Formula; Functional; Remark; Result
amorphous Hf53Mg47 oxynitride with 15% N; r2SCAN+rVV10; a learned potential made the glass; "material density 7.114 g/cc; elastic modulus (E) 132 GPa; mean cationic coordination number ⟨CN⟩ 5.39; average bond distance 2.074 angstrom; formation energy per atom (E_form) -3.07 eV atom⁻¹"
a-As7Ge38Se55; r2SCAN+rVV10; a learned potential made the glass; "material density 4.516 g/cc; elastic modulus (E) 22.6 GPa; mean coordination number ⟨r⟩ 2.81; average bond distance 2.424 angstrom; formation energy per atom (E_form) -0.149 eV atom⁻¹"
amorphous Si56Ba31Ca13 oxynitride with 14% N; r2SCAN+rVV10; a learned potential made the glass; "material density 3.786 g/cc; elastic modulus (E) 65.3 GPa; mean cationic coordination number ⟨CN⟩ 5.33; average bond distance 2.263 angstrom; formation energy per atom (E_form) -2.90 eV atom⁻¹"
a-Al0.3Hf0.26Y0.25Sr0.19O1.535; r2SCAN+rVV10; a learned potential made the glass; "material density 5.576 g/cc; elastic modulus (E) 102 GPa; mean cationic coordination number ⟨CN⟩ 5.72; average bond distance 2.189 angstrom; formation energy per atom (E_form) -3.55 eV atom⁻¹"
a-Hf0.46Al0.37Nb0.17O1.9; r2SCAN+rVV10; a learned potential made the glass; "material density 6.661 g/cc; elastic modulus (E) 143 GPa; mean cationic coordination number ⟨CN⟩ 5.71; average bond distance 1.998 angstrom; formation energy per atom (E_form) -3.38 eV atom⁻¹"
a-Al0.8Zr0.2O1.6; r2SCAN+rVV10; a learned potential made the glass; "material density 3.781 g/cc; elastic modulus (E) 149 GPa; mean cationic coordination number ⟨CN⟩ 5.02; average bond distance 1.892 angstrom; formation energy per atom (E_form) -3.32 eV atom⁻¹"
amorphous B13Fe68Nb19 alloy; r²SCAN; a learned potential made the glass; "material density 7.763 g/cc; mean coordination number ⟨r⟩ 12.4; average bond distance 2.605 angstrom; formation energy per atom (E_form) 0.0654 eV atom⁻¹"
amorphous As33Se67; r2SCAN+rVV10; a learned potential made the glass; "material density 4.405 g/cc; elastic modulus (E) 14.6 GPa; mean coordination number ⟨r⟩ 2.33; average bond distance 2.416 angstrom; formation energy per atom (E_form) -0.0182 eV atom⁻¹"